Calculations on LiTlPuBr6 [P-31c] with r²SCAN+rVV10 yield a magnetisation of 0.15 T.
Calculations on Ca6PS4 [Cmcm] with r2SCAN yield a magnetisation of 0.043 T and a spin polarisation at Fermi level of 10 %.
With r2SCAN, we obtain for NiSc7Cl12 [R-3] a magnetisation of 0.025 T.
With r2SCAN, we obtain for Ba3Sr3AuIn2 [P-62m] a magnetisation of 0.058 T and a spin polarisation at Fermi level of -22 %.